{"formula": "amorphous InGaZnO4 (cooled at 270 K/ps)", "case": "O atom (bonded to 3 Ga; 2.77 Å from the defect) at an O vacancy (charge +2; the missing O was bonded to 1 In and 2 Ga; nearest metals Ga at 2.1 Å, In at 2.2 Å, Ga at 2.4 Å, Zn at 3.0 Å and Ga at 3.0 Å)", "xc": "LAK on r²SCAN geometries", "remark": "such values missed their lab check; a learned potential made the glass; includes a lasting rearrangement of the glass", "¹⁷O quadrupole coupling constant (C_Q) [MHz]": 6.28}